adsorbate-free Ge(100) with buckled Ge-Ge dimers in a p(2×2) arrangement, N atom (bonded to 2 C and Si, and to Ge of the surface; one of 2 alike) of intact adsorbed SiH(NMe2)3, adsorbate coverage of 0.78 per nm² by PBEsol ΔSCF on r2SCAN+rVV10 geometries (remark: its lab check passed, but had no case like this) => core-level N 1s binding energy (from the vacuum level of the adsorbate-free surface, calibrated to one measured line) 405.10 eV
zinc-blende ZnS (F-43m), S on Zn's site, charge 0, atom: S with 3 S at 2.23 to 2.57 Å, part of the defect by HSE06 ΔSCF on r2SCAN geometries (remark: such values missed their lab check, which had only other elements) => core-level S 2p binding-energy shift (relative to the perfect crystal) 1.42 eV
clean (100) surface of silicon with buckled dimers in a p(2×2) arrangement, one impact of a neutral 25 eV N atom, normal incidence, impact parameters 1.79 Å to top-layer Si and 0.84 Å to Si at depth 1.4 Å, slab at 0 K, depth measured from the topmost host atom, positive inward by r2SCAN molecular dynamics (remark: one trajectory, not a mean) => kinetic energy of the slab (at 0.5 fs) 0.00 eV, kinetic energy of the slab (at 3.9 fs) 0.00 eV, kinetic energy of the slab (at 7.3 fs) 0.00 eV, kinetic energy of the slab (at 10.6 fs) 0.02 eV, kinetic energy of the slab (at 13.9 fs) 0.06 eV, kinetic energy of the slab (at 17.1 fs) 0.09 eV
wurtzite aluminum nitride (P63mc), Pd atom occupying an Al lattice site, charge 0, spin 3/2, about C3v symmetry, nucleus: Al with 4 N at 1.88 to 1.89 Å, 3.11 Å from the atom with the most spin, mean of 3 alike by DFT-HSE06 (remark: the isotropic part lacks core polarization) => isotropic ²⁷Al hyperfine coupling a -1.28 MHz, axial ²⁷Al hyperfine coupling b (A∥ = a + 2b) 0.46 MHz
amorphous InZnO_x (In/Zn = 5/1), O atom (neighbours Zn at 2.03 Å (which has 4 O), In at 2.15 Å (6 O), In at 2.15 Å (6 O), In at 2.39 Å (6 O)), pristine structure from quench run 4 by r2SCAN ΔSCF (remark: not checked against measurements; a learned potential made the glass) => core-level O 1s binding-energy shift (relative to its element's mean in the defect-free film) -0.19 eV
a bilayer of α-In2Se3-type In2Te3 (fourfold side down) midway between AbBcA BcCaB and AbBcA CaAbC stacking, sites lettered from the bottom, anions in capitals by rev-vdW-DF2 (remark: not checked against measurements; rough, as the gap is nearly or fully closed; a layer's own planes slip at some shifts, so it may keep its form only by symmetry) => electrostatic potential step (vacuum above minus below) -1367.9 mV
Al(CH3CH(CH2)CH3)3 adsorbed on Al-terminated RuAl(100) precovered with 13.6 O per nm², 1.61 nm² cell by rev-vdW-DF2 (remark: the surface itself rearranges; the layer rearranges into a lower form than its reference; an adsorbed state may be short-lived; the search may have missed a lower arrangement of the layer; may include a further rebuilding of the surface) => net Bader charge on the adsorbate 0.30 e, work function change on adsorption 0.12 eV, highest harmonic wavenumber of the adsorbate 3014 cm-1
wurtzite GaN (P63mc), Li on Ga's site next to S on N's site, in its lowest form at each charge by DFT-r2SCAN (remark: its two charges lie on unlike sites or axes; not checked against measurements) => transition level above valence band (0/-1) 0.41 eV, pressure coefficient of the transition level's height above the valence band (0/-1) -3 meV/GPa, pressure coefficient of the transition level's depth below the conduction band (0/-1) 38 meV/GPa
hydroxylated h-La2O3(0001) with 10.0 OH nm⁻², C atom (in C9H24HfN3; bonded to 2 H, N and C; one of 3 alike) of the adsorbed product of the step O-H* + Hf(NEtMe)4 → O-Hf(NEtMe)3* + HNEtMe, adsorbate coverage of 0.83 per nm² by r2SCAN ΔSCF on r2SCAN+rVV10 geometries (remark: not checked against measurements; one of several forms of this termination; the surface is metastable, as it has a lower form; the product may have lower forms) => initial-state part of the C 1s shift (relative to C bonded to 2 H, N and C in gaseous Hf(NEtMe)4) -0.46 eV
the reaction (CH3)2NNH2* → N(CH3)2* + NH2* on Ir(111) precovered with 7.8 Cl per nm², 1.03 nm² cell by RPBE//rev-vdW-DF2 (remark: the barrier may be too high, as the path starts above the reactants' lowest state; the saddle has no imaginary mode on a rigid slab; the layer rearranges into a higher form than its reference, and a lower one may exist; the search may have missed a lower arrangement of the layer; any barrier to entering the layer is left out) => energy of the transition state relative to the gas-phase reactant 2.23 eV
dissociation of adsorbed SiH3Cl into adsorbed SiH2Cl and adsorbed H on the Si-terminated (011) surface of PtSi (b < a < c setting) precovered with 15.8 Si per nm², simulation cell of 1.58 nm² in the surface plane by optB88-vdW//rev-vdW-DF2 (remark: not checked against measurements; the surface itself rearranges; the layer rearranges into a lower form than its reference; an adsorbed state may be short-lived; the search may have missed a lower arrangement of the layer) => reaction energy (each species adsorbed separately) -1.44 eV
fluorinated monoclinic HfO2(001), with 7.6 bridging F per nm², then modified (O replaced by 2 F: 0.9 per nm²), recoil ejection of HfF from the surface, kick along the outward normal to the group HfF as a whole, which has 3 Hf-O and 3 Hf-F bonds to the surface and whose Hf lies 1.70 Å below the highest atom, 1.06 nm² cell at 0 K by DFT-r2SCAN (remark: not checked against measurements) => frozen-atom removal energy (to take neutral HfF far away with every atom frozen) 20.93 eV